Computed values

Formula & Space group & Functional & B$_0$ [GPa] \\
\hline
Ca$_2$VO$_3$ & C2/m, #12 & r2SCAN & 139 \\
Ag$_2$CdS$_4$ & I4$_1$/a, #88 & PBEsol & 68 \\